Calculated properties

| formula | symmetry | theory | optical dielectric constant calculated with r2SCAN |
|---|---|---|---|
| Tl2Ba2Mg11Sb2F34 | P-1 | r²SCAN | 2.38 |
| lithium vanadium oxide LiVO3 | Cc | r²SCAN | 2.83 |
| Al2BiP | I-42d | r²SCAN | 10.62 |
| SrHfV2WO11 | Cc | r²SCAN | 4.04 |